Computed values

DFT (r2SCAN) gives NaPtIn2 [Cmcm] a magnetic moment per atom of 0.00 Bohr magnetons per atom. r²SCAN+rVV10 predicts that K2Te5 [Cmce] has a bulk modulus B of 21 GPa.